First-principles data

compound & space group & theory & result \\
\hline
Sc3GaSi2 & Immm & r²SCAN & density of states within about 0.4 eV of the Fermi level 0.493 states/eV per atom; highest zone-centre vibration of the computed cell 335.8 cm⁻¹ \\
BaLaAu2Sn2 & P-3m1 & r²SCAN & volume 28.9 Å³ per atom \\